DFT results

With DD-PBE0 on HSE06 geometries, we obtain for Cu replacing Ge in rutile GeO2 [P4_2/mnm] (charge -2, spin 1/2, about C2h symmetry, nucleus: Cu with 6 O at 1.95 to 2.05 Å, part of the defect and with the most spin) (remark: not checked against measurements; the sign means little, as η is near 1) a quadrupole coupling eQVzz/h of ⁶³Cu of -141 MHz.